With transition-state theory with Eckart tunneling on ωB97M-V//ωB97X-D3(BJ), we obtain for the gas-phase reaction Si(OCH3)3(CH2CH2CH3) + Si(OH)(OSiH3)3 → Si(OCH3)2(CH2CH2CH3)(OSi(OSiH3)3) + CH3OH (second reactant: a molecular model of a lone silanol; surface modeled: silica) (remark: not checked against measurements) a log10 of the high-pressure-limit rate constant (cm³ molecule⁻¹ s⁻¹) at 100 °C of -26.6, a log10 of the high-pressure-limit rate constant (cm³ molecule⁻¹ s⁻¹) at 200 °C of -25.0, a log10 of the high-pressure-limit rate constant (cm³ molecule⁻¹ s⁻¹) at 300 °C of -23.9 and a log10 of the high-pressure-limit rate constant (cm³ molecule⁻¹ s⁻¹) at 400 °C of -23.0.
With r²SCAN + Boltzmann transport with a constant mean free path, we obtain for BaAuSn3 [I4mm] (r2SCAN structure) (remark: this method missed its lab check; so anisotropic that a polycrystal's value can lie far from the mean) an ordinary low-field Hall coefficient RH for B ∥ a at 295 K (negative for electrons) of 13.6 ×10⁻¹⁰ m³/C, a low-field ordinary RH (295 K, H ∥ c) of 7.58 ×10⁻¹⁰ m³/C and an orientationally averaged weak-field ordinary Hall coefficient at 295 K of 11.6 ×10⁻¹⁰ m³/C.
With r2SCAN, we obtain for an O atom (neighbours Zn at 1.92 Å (which has 4 O), Zn at 1.95 Å (4 O), In at 2.15 Å (6 O), Ga at 2.19 Å (5 O); 3.09 Å from the defect) at an O vacancy holding one H (charge +1; as H on metal; the missing O was bonded to 1 Ga and 2 Zn; nearest metals Ga at 1.9 Å, Zn at 2.0 Å, Zn at 2.8 Å, Zn at 3.0 Å and Zn at 3.3 Å) in amorphous In-Ga-Zn oxide (In:Ga:Zn = 2:1:1) (remark: not checked against measurements; a learned potential made the glass; without the cell's charged background, about 0.2 eV higher per unit of positive charge; with the core hole its sign may differ) an initial-state ΔBE(O 1s) vs. the O mean in the defect-free film of -0.27 eV and a change in the atom's initial-state O 1s binding energy on introducing the defect of 0.53 eV.
Calculations on gaseous IrS3 (name: iridium trisulfide) with PBE0-D3(BJ)//ωB97X-D3(BJ) (remark: not checked against measurements; the double hybrid and the other functionals disagree) yield a VIE of 8.83 eV.
Calculations on the reaction O-H* + Ru(dmpd)2 → O-Ru(dmpd)* + Hdmpd (Ru(dmpd)2 = bis(2,4-dimethylpentadienyl)ruthenium) on amorphous SiO2 film surface with an areal OH density of 4.1/nm² (in-plane cell area 1.45 nm²) with optB88-vdW//r²SCAN+rVV10 (remark: not checked against measurements; one patch of a glass that a learned potential made; the slab has a lower form) yield an E(adsorbed products) − E(separated reactants) of -1.01 eV, a ΔE_rxn (separated reactants → separated products) of 0.64 eV, a net reaction energy with reactants and products at infinite separation and the surface annealed of 0.49 eV and a reaction energy for desorption of the gaseous product of 1.65 eV.
With r²SCAN ΔSCF on r²SCAN+rVV10 geometries, we obtain for a surface Ru atom (bonded to 6 Al and 4 Ru, and to S of the adsorbate; 0.1 Å above the adsorbate-free surface's top heavy atom) beside reacted BuSH (split into C4H9S (on Ru) and H (on Ru)) on clean (110) surface of RuAl (θ = 1.00 nm⁻²) (remark: its lab check passed, but had no case like this; other products may be lower) a ΔEB(Ru 3d5/2) relative to the substrate line of 0.33 eV, a Ru 3d5/2 core-level shift excluding final-state screening, relative to the same line of the substrate of 0.37 eV and a ΔBE_final(Ru 3d5/2) vs. substrate peak of -0.04 eV.
With PBEsol ΔSCF on HSE06 geometries, we obtain for a Si atom (bonded to 4 Si at 2.39 to 2.61 Å; 2.4 Å from the defect's centre; 2.3 Å into the Si from the interface) at a Si vacancy with added 2 H (charge 0; 4.3 Å into the Si from the interface) in a stack of Si3N4 on Si(001) (remark: atoms' shifts narrowly missed their lab check; one small model of the interface; the frozen core made Si's shifts 12% too large in test molecules) a Si 2p BE shift vs. the same atom without the defect of 0.15 eV, a Si 2p core-level shift in the initial-state approximation, with respect to the same atom in the absence of the defect of 0.44 eV and a ΔEB^final(Si 2p), screening term only, vs. the same atom without the defect of -0.29 eV.
With HSE06 ΔSCF, we obtain for an O atom (bonded to 2 Si at 1.56 to 1.75 Å with an angle of 136°; 2.3 Å from the defect's centre; 3.1 Å into the amorphous SiO2 from the interface) at interstitial H (charge -1; 4.5 Å into the amorphous SiO2 from the interface) in a stack of SiO2/Si(001) stack (structure 3) (remark: atoms' shifts narrowly missed their lab check; one small model of the interface) a core-level shift (CLS) of O 1s from its mean binding energy inside the pristine (defect-free) amorphous SiO2 of -2.73 eV.
With DD-RSH-CAM, we obtain for C replacing O in Pb2ZrTiO6 (PZT 50/50) [#160] (9b site bonded to 1 Zr, 1 Ti and 1 Pb, average bond length 2.19 Å) (remark: an unsure finite-size correction) a (6+/4+) charge transition level above the VBM of 2.59 eV and a (6+/4+) charge transition level below the CBM of 1.79 eV.
Calculations on the N2O adsorption complex on clean Rh(111) (adsorbed as the whole molecule, 1.01 per square nanometre) with rev-vdW-DF2 (remark: at best metastable, as a reacted form is lower in r2SCAN+rVV10) yield a shortest bond length between an N atom of the adsorbate and an Rh atom of the surface of 1.98 angstrom.
With r²SCAN+rVV10, we obtain for NaCl-type Al0.67Sc0.33N with titanium substituting for 4.17% of the cations and carbon for 4.17% of the anions (stress-free, Al30Sc16Ti2C2N46 SQS supercell, one configuration) (remark: not checked against measurements) a unit-cell edge length a of 4.229 angstrom.
With HSE06, we obtain for wurtzite-type Al0.67Sc0.33N containing 2.08 at.% substitutional arsenic on an anion basis (stress-free, Al32Sc16N47As SQS supercell, one configuration) a clamped static relative permittivity perpendicular to the c axis of 9.53 and a low-frequency dielectric constant for E ∥ c, clamped cell of 13.25.
With HSE06, we obtain for interstitial H near the interface of nitrided SiO2 on 4H-SiC(11-20) (3.8 Å into the 4H-SiC from interface 2, bonded to 1 C + 1 Si at charge +1, bonded to 3 Si at charge -1) (remark: one site in one model; a metastable level; this method missed its lab check; includes rebonding) a vertical 0 → +1 trap level referenced to the VBM of 4H-SiC of -0.25 eV, a lattice relaxation energy following the vertical 0 → +1 transition of 2.70 eV and a ΔQ (+1/0) of 2.2 amu^½ Å.
Calculations on the 22° asymmetric grain boundary (10 -9 -1 7)/(5 -11 6 7) containing O solute atoms in close-packed hexagonal Ru (energetically lowest configuration sampled, 1.69 solute atoms per square nanometre) with PBEsol (remark: not checked against measurements; the solute changed the boundary's structure) yield an average E_seg per solute atom with respect to the preferred site in bulk Ru, negative if bound of -2.59 eV.
With a collision-limit estimate on ωB97M(2)//PBE0-D3(BJ) with Lindemann falloff, we obtain for the gas-phase reaction cyclo[CH(CH2CH3)CH2CH2CH2CH2CH2] → cyclo[CH(CH2)CH2CH2CH2CH2CH2] + CH3 (remark: not checked against measurements) a log10 of the upper limit to the rate constant in s⁻¹ at 300 °C in 100 Pa of N2 of -15.3.
With scalar-relativistic ωB97M-V, we obtain for a free pair of neutral lanthanum and mercury atoms (lowest electronic state found, relative to the separated-atom limit) (remark: not checked against measurements) an interaction energy at a separation of 0.4 Å of 9392.0 eV, an interaction energy at a separation of 0.45 Å of 6585.9 eV, an interaction energy at a separation of 0.5 Å of 4773.2 eV, an interaction energy at a separation of 0.6 Å of 2640.0 eV, an interaction energy at a separation of 0.7 Å of 1523.5 eV and an interaction energy at a separation of 0.8 Å of 924.9 eV.
With r²SCAN+rVV10//rev-vdW-DF2, we obtain for MoCp2 adsorbed on Si-terminated tetragonal MoSi2(112) (remark: the same calculation in rev-vdW-DF2 missed its lab check) an energy of formation from Mo(s), CH4(g) and H2(g) of 11.46 eV.
With r²SCAN+rVV10, we obtain for a free-standing (100) film of 6 cation layers cut from antipolar orthorhombic (Pbca) ZrO2 (indexed on a 10.1 × 5.3 × 5.1 Å cell, with 2 NH3 taken up on each face per 27 Å² cell) (remark: not checked against measurements) an avg. cation Bader charge, cation layer no. 1 from surface, avg. of both faces of 2.62 e, an avg. cation Bader charge, cation layer no. 2 from surface, avg. of both faces of 2.67 e and an avg. cation Bader charge, cation layer no. 3 from surface, avg. of both faces of 2.68 e.
Calculations on an O atom (bonded to 4 Zn at 1.91 to 2.05 Å) in a-In-Zn-O (cation ratio In:Zn = 1:3) (defect-free, melt-quenched sample 1) with r²SCAN with semicore states (remark: such values missed their lab check; a learned potential made the glass) yield a C_Q(¹⁷O) of -2.30 MHz.
Calculations on a C atom (in C5H4N; bonded to H and 2 C; one of 3 alike) of reacted pyridine (split into C5H4N (on Ir and O) and H (on Ir)) on Ir(111), with a quarter layer of O in fcc hollows (2×2) (coverage 0.98 per nm²) with PBEsol ΔSCF on r²SCAN+rVV10 geometries (remark: its lab check passed, but had no case like this; other products may be lower) yield a binding energy of the C 1s photoemission line (zero at the Fermi level, calibrated using one measured line) of 284.00 eV.
With r2SCAN, we obtain for Ta migration by the vacancy mechanism in Ta [Im-3m] (self-diffusion) a diffusion activation energy at the equilibrium vacancy concentration of 3.95 eV.
With r²SCAN+rVV10, we obtain for substitutional S on the Se site in freestanding 1T-PtSe2 monolayer (remark: a lower bound, as the guest's own compounds aren't counted; not checked against measurements) an E_f(q = 0), Pt-rich, μ_S = μ(α-S) of -0.53 eV and an E_f(q = 0), Se-rich, μ_S = μ(α-S) of 0.00 eV.
With PBEsol, we obtain for Ruddlesden-Popper-type Sr2TiO4 with 1 La and 1 Sc substituting for Sr and Ti, respectively, per 4 formula units (lowest arrangement found, stress-free, space group P1, the ideal Ruddlesden-Popper cell's axes a ≤ b, single domain at 0 K and fixed strain) (remark: the same calculation in r2SCAN+rVV10 missed its lab check; the cell is polar, so this may be a frozen ferroelectric's response) a large-signal permittivity along b over ±1 MV/cm of 73.1, an induced polarization ΔPb at 1 MV/cm (E ∥ b, polarity with the weaker response) of 6.29 μC cm⁻², an ESD at 1 MV/cm along b (stiffer bias polarity) of 2.78 J/cm³, an induced polarization along b at 1 MV/cm for the field polarity with the larger response of 6.48 μC cm⁻² and an ESD at 1 MV/cm along b (softer bias polarity) of 2.86 J/cm³.
With r²SCAN + Landauer transport, we obtain for the CoSi/Cl/CoSi stack ((001)-oriented B20 leads, 7.8 Cl atoms/nm²) (stacking from bottom to top, close-packed rows parallel) (remark: this method missed its lab check on sharp joins of pure metals; an idealized interface; sensitive to the cell, as the crystal has few channels) an AR_↑ of 379 fΩ m² and a RA of the spin-down channel alone of 1810 fΩ m².
With PBEsol (partly with r²SCAN force constants) + T-matrix and Boltzmann transport, we obtain for Sc on Ga's site in ZnInGaO4 [R3m] (ordered model, neutral, 1e20 defects/cm³, averaged over directions) (remark: the same calculation in r2SCAN missed its lab check; the real, disordered material conducts heat much less well) a 200 K lattice thermal conductivity of 39.3 W/(m·K), a 400 K lattice thermal conductivity of 15.9 W/(m·K) and a 600 K lattice thermal conductivity of 9.89 W/(m·K).
With r2SCAN, we obtain for a freestanding (110) thin film (t = 0.64 nm) of AlIr [#221] (3 atomic layers thick, top surface covered by an ordered hydrogen overlayer at 7.9 atoms nm⁻², T = 300 K, current ∥ [1-10]) (remark: not checked against measurements) a conductance per unit width in the ballistic limit of 4.39 G₀/nm, a ballistic conductance per unit cross-sectional area of 0.535 ×10¹⁵ S/m², a ballistic conductance per unit area relative to bulk of 1.75, a σ/σ_bulk in the constant relaxation time approximation with τ = τ_bulk of 1.21 and a ballistic conductance normalized to the clean-film value in the same crystallographic direction of 0.632.
With PBEsol ΔSCF on r²SCAN geometries, we obtain for C on Si's site next to a vacancy of N in beta-Si3N4 [P63/m] (charge -1, on the N site with 3 Si at 1.73 to 1.74 Å, atom: N with 1 C at 1.55 Å and 2 Si at 1.72 to 1.73 Å, 1.6 Å from the defect) (remark: such values missed their lab check) a N 1s BE shift referenced to the same crystallographic site in the pristine host of -0.48 eV and a N 1s core-level binding energy shift relative to the average over N sites in the perfect crystal of -0.77 eV.
With HSE06-D3(BJ)//r²SCAN+rVV10, we obtain for the reaction O-H* + TiCl4 → O-TiCl3* + HCl at a full inhibitor layer of aniline (bound by aniline + OH* → C6H6N* + H2O; 2.7 per nm²) on amorphous TiO2 film surface with an areal OH density of 4.1/nm² (in-plane cell area 1.46 nm²) (remark: not checked against measurements; one patch of a glass that a learned potential made) an ETS − E(separated reactants) of -1.41 eV, an activation barrier relative to the adsorbed state of 0.84 eV, a ΔE‡ shift of the TS level by the inhibitor (inhibited − uninhibited, best site on each) of -0.12 eV, an E(adsorbed products) − E(separated reactants) of -1.41 eV and a ΔE_rxn (separated reactants → separated products) of -1.11 eV.
With r²SCAN-D4//ωB97X-D3(BJ), we obtain for gaseous InFCl2 (name: dichlorofluoroindium) (remark: not checked against measurements) a VIE of 11.54 eV, an adiabatic ionization energy of 11.09 eV, a vertical electron affinity EA_v of 1.25 eV, an adiabatic electron affinity of 2.54 eV and a VDE of the anion of 3.49 eV.
With PBEsol ΔSCF on r²SCAN+rVV10 geometries, we obtain for a C atom (bonded to N and 3 C; one of 2 alike) of gaseous bis(tert-butylimido)bis(dimethylamido)tungsten (W(NtBu)2(NMe2)2) (isolated molecular species) (remark: its lab check passed, but lacked some of these elements) an EB(C 1s) (E_vac = 0, calibrated to one experimental line) of 291.10 eV and a shift in C 1s core ionisation energy relative to carbon attached to 4 H in CH4 gas of 0.26 eV.
Calculations on Sb on S's site in free-standing monolayer 1T-SnS2 with dielectric-dependent range-separated hybrid r²SCAN (remark: the same atoms are lower as another defect; such values missed their lab check) yield a (2+/+) charge transition level above the VBM of 0.95 eV, a (2+/+) charge transition level below the CBM of 2.63 eV, a vacuum-referenced (+2/+1) charge transition level of -7.07 eV, a (+/0) charge transition level above the VBM of 1.73 eV, a (+/0) charge transition level below the CBM of 1.85 eV and a vacuum-referenced (+1/0) charge transition level of -6.29 eV.
Calculations on the gas-phase silylation MoCl5 + SiH4 → Mo(SiH3)Cl4 + HCl with PW6B95-D3(BJ)//ωB97X-D3(BJ) (remark: not checked against measurements) yield an enthalpy change from reactants to products at 298 K of 31.4 kJ/mol.